Mg2HfSiO6 (R3), Sb substituting for Hf, 1 in 4 by DFT-PBEsol → lattice constant a 5.066 Å, lattice constant c 13.49 Å, mean distance from the doped site to its 6 nearest neighbours 2.133 Å, change in volume per atom 0.577 %
PdNi3Ge2Si2 (Pm) by PET-OMat-S (machine-learned potential) → shear modulus (Hill average) 51.18 GPa, Young's modulus (Hill average) 136.7 GPa
ZnGePAs (11-20) (#160), 7.8 Å film by PBE+D3 → electron affinity 4.58 eV
LaFePtSi2 (100) (#119), 4.1 Å film by MACE-MPA-0 (machine-learned potential) → surface energy 1.46 J/m2
ordered Hf0.5Ti0.5C (#166) by DFT (r2SCAN) → density of states within about 0.2 eV of the Fermi level 0.128 states/eV per atom
Sc2VN3 (10-10) (#164), 5.3 Å film by DFT-PBE → surface energy 2.23 J/m2
rock-salt NaCl (001) (#225), 11.2 Å film by DFT-PBE → theoretical band gap 5.10 eV [expt.: bulk NaCl (cubic, Fm-3m): band gap 8.8 eV]
Ta2NbN3 (Imm2), (010) surface, 9.0 Å film by DFT-PBEsol → density of states within about 0.2 eV of the Fermi level 0.515 states/eV per atom
Cu2Sb-type MnAlGe (P4/nmm) by DFT-PBEsol → magnetic moment 0.61 μB/atom [expt.: saturation moment per atom 0.567 μB (Cu2Sb type)]
Ti, (0001) thin film, about 12 Å thick by DFT-PBEsol → density of states within about 0.2 eV of the Fermi level 1.415 states/eV per atom
In2O3, (0001) film, about 10 Å thick, with Y for the outermost In by DFT-PBE → mean distance to the nearest neighbour 2.120 Å, height between the outermost atoms 8.436 Å, distance from a replaced site to the nearest atom of the rest of the film 2.066 Å
brookite (TiO2), (010) surface, 4.6 Å film by DFT (LDA) → electron affinity 5.16 eV [expt.: TiO2 (rutile, P42/mnm): electron affinity 3.9 eV (approximate)]
Sc3TiN4 (#221) by DFT-PBEsol → volume 10.6 Å³/atom
AuAlGa (#216) by PBEsol+D3(BJ) (remark: doubtful: it includes the strain energy of another functional's geometry) → formation energy -0.33 eV/atom
SnC2Si2 (#8) by MACE-MPA-0 (machine-learned potential) → highest zone-centre vibration of the computed cell 829.1 cm⁻¹
Al2NP (11-20) (#160), 5.2 Å film by DFT-PBE → surface energy 0.76 J/m2